First-principles data

CsScMnCl6 in P312 / HSE / theoretical bandgap: 4.7 eV
Sc3Rh2Zn in P4/mmm / HSE / theoretical bandgap: 0.0 eV